DFT results

Ti3Al5 (Pmmm), uniaxially strained by +2% along [100], zero transverse strain
functional: PBE
density of states within about 0.2 eV of the Fermi energy: 0.603 states/eV per atom

CuAlS2 (Amm2)
functional: rev-vdW-DF2
ρ_calc: 3.676 g/cc
mean nearest-neighbour (NN) spacing: 2.352 Å
a: 3.356 Å
b-axis lattice constant: 3.347 Å
lattice constant c: 12.44 Å
mean S-site bond distance (CN = 5): 2.464 Å
measured: CuAlS2 (chalcopyrite, I-42d): density = 3.47 g/cm³